Computed values

Task: estimate the GGA-PBEsol result for the (112̄0) face of YScCu₂Ga₂ (P3̄m1) (6.4 Å slab).
Answer: work function 4.2 eV

Task: estimate the HSE result for the (100) face of V₅Cr₄ (I4/mmm) (8.7 Å slab).
Answer: work function 3.8 eV

Q: What does HSE give for the (10-11) surface of Nb6Cu7 (R-3m) (4.2 Å film)?
A: The work function is 4.0 eV.

Task: estimate the r2SCAN+SOC result for the (001) surface of LaAu4 (I4/mmm) (9.7 Å film).
Answer: work function 3.8 eV

Task: estimate the GGA-PBEsol result for the (110) face of Ba₂Cd (I4/mmm) (11.9 Å slab).
Answer: work function 2.5 eV

Task: estimate the r2SCAN+SOC result for the (110) surface of Ta4NbMo5 (P4/mmm) (9.0 Å film).
Answer: work function 4.6 eV

Task: estimate the r²SCAN result for the (100) face of IrPt₃ (P4/nmm) (4.1 Å slab).
Answer: work function 5.2 eV

Q: What does LDA give for the (100) surface of YNi2Al2 (I4/mmm) (5.9 Å film)?
A: The work function is 4.2 eV.

Task: estimate the GGA-PBEsol result for the (11-20) surface of CrRh3 (P-6m2) (5.3 Å film).
Answer: work function 4.7 eV

Q: What does HISS give for the (110) face of Y₅PdCu₄ (P4/mmm) (9.7 Å slab)?
A: The work function is 3.2 eV.

Q: What does GAM give for the (10-10) surface of Pd2Ag7 (P-31m) (8.5 Å film)?
A: The work function is 4.0 eV.

Q: What does GGA-PBEsol give for a (101̄1)-oriented film of PtAg₂ (slab thickness ca. 11 Å, Miller indices {511} in the underlying cubic lattice, Au substitution at the outermost Ag positions)?
A: The work function is 5.2 eV.

Task: estimate the r²SCAN result for the (110) surface of HfCu2 (I4/mmm) (9.2 Å film).
Answer: work function 4.4 eV

Q: What does MS-B86bl give for the (100) face of ZrGa₂Al (I4̄m2) (7.7 Å slab)?
A: The work function is 4.2 eV.

Task: estimate the optB88-vdW result for the (001) face of NbPtGe (Pnma) (15.0 Å slab).
Answer: work function 4.6 eV

Q: What does GGA-PBEsol give for the (110) face of Fe₈Ir (I4/mmm) (12.1 Å slab)?
A: The work function is 4.9 eV.

Task: estimate the r2SCAN+SOC result for the (100) face of Ti₂PdSi₂ (P4/mbm) (9.3 Å slab).
Answer: work function 3.7 eV

Task: estimate the r²SCAN result for the (101̄0) face of Ba₂PdAu₆Si (R3̄m) (7.6 Å slab).
Answer: work function 4.0 eV

Task: estimate the r²SCAN result for the (110) surface of ScPtAgIn (F-43m) (4.7 Å film).
Answer: work function 4.2 eV

Q: What does r²SCAN give for the (010) surface of Sc6Te3SeS2 (C2/m) (5.8 Å film)?
A: The work function is 3.1 eV.

Task: estimate the r²SCAN result for a (010) film of Sc2ZrNiAu2Al3 (about 12 Å thick ({10-10} on the underlying hexagonal axes)).
Answer: work function 3.8 eV

Task: estimate the GGA-PBEsol result for the (112̄0) face of chromium dinitride (CrN₂) (P6̄m2) (6.7 Å slab).
Answer: work function 3.5 eV

Task: estimate the r2SCAN+SOC result for the (100) face of BaSr₂Ga₂Si₂ (Immm) (10.4 Å slab).
Answer: work function 3.1 eV

Q: What does HSE12s give for the (101̄1) face of V₂Pd₂C (R3̄m) (4.9 Å slab)?
A: The work function is 4.3 eV.